Computed values

Crystal & Symmetry & Case & Method & First-shell Se bond distance (max.) [Å] & avg. transverse strain ε_T [%] \\
\hline
La₄PtSe₃ & Cmmm, orthorhombic & -0.5% uniaxial strain along [010] & r2SCAN & 3.153 & 0.103 \\